DFT results

DyRhGe (dysprosium rhodium germanide) (Pnma) was studied in r²SCAN, where its DOS at the Fermi level equals 0.40 per eV per atom.

HoCo4B4 (P42/nmc) was studied in r²SCAN, where its DOS at the Fermi level equals 0.35 per eV per atom.

Mg<sub>2</sub>Fe<sub>3</sub>Sn intermetallic (R-3m) was studied in r²SCAN, where its DOS at the Fermi level equals 0.71 per eV per atom.

Within r²SCAN, MgIr<sub>3</sub> intermetallic (Cmmm) is found to have a DOS at the Fermi level of 0.76 per eV per atom.

ZrNi<sub>2</sub>Ga<sub>4</sub> intermetallic (Pnma) was studied in r²SCAN, where its DOS at the Fermi level equals 0.40 per eV per atom.

In2Se (Cmcm) was studied in r2SCAN+rVV10, where its DOS at the Fermi level equals 0.21 per eV per atom.

SrScCu<sub>10</sub> intermetallic (Pmmm) was studied in r²SCAN, where its DOS at the Fermi level equals 0.49 per eV per atom.

Within r²SCAN, Y<sub>3</sub>NiAl intermetallic (Pnma) is found to have a DOS at the Fermi level of 0.82 per eV per atom.

Within r²SCAN, HoZn<sub>5</sub> intermetallic (P6<sub>3</sub>/mmc) is found to have a DOS at the Fermi level of 0.25 per eV per atom.

Within r²SCAN, Ca3Mg2Zn (Cmcm) is found to have a DOS at the Fermi level of 0.72 per eV per atom.

Within r²SCAN, TaMoN (tantalum molybdenum nitride) (P4/nmm) is found to have a DOS at the Fermi level of 0.23 per eV per atom.

Within r²SCAN, Ba<sub>2</sub>Ir<sub>2</sub>InSn<sub>3</sub> intermetallic (Cm) is found to have a DOS at the Fermi level of 0.51 per eV per atom.

Within r²SCAN, Mo3AuN (Pm-3m) is found to have a DOS at the Fermi level of 0.82 per eV per atom.

Within r²SCAN, LaPd2Sb2 (P4/nmm) is found to have a DOS at the Fermi level of 0.35 per eV per atom.

Within r²SCAN, Cu14AlSi (Amm2) is found to have a DOS at the Fermi level of 0.32 per eV per atom.

Within r²SCAN, ScPd6Ag (P4/mmm) is found to have a DOS at the Fermi level of 0.82 per eV per atom.